Computed values

| crystal | case | method | calculated widest band gap in the vicinity of the Fermi level [eV] | calculated ε(lowest unoccupied) − ε(highest occupied) [eV] |
|---|---|---|---|---|
| Pb3CdSSe3 | neutral lead on the cadmium site (Pb_Cd) in a sheet, periodic cell with 32 atoms | HSE06 hybrid DFT | 1.819 | 1.819 |